Calculated properties

## CdZn5S6 (R3, rhombohedral)
DFT-PBEsol results
volume: 20.0 Å³ per atom

## Sn3S4Se2, sheet, +1.5% biaxial strain in its plane
HSE06@PBE results
ionization energy: 6.82 eV

## Pb4SnSe5 (R-3m, rhombohedral)
GFN1-xTB (tight binding) results
volume: 25.2 Å³ per atom

## TiMnRu2 (P4/mmm, tetragonal)
MACE-MPA-0 (machine-learned potential) results
formation energy: -0.39 eV per atom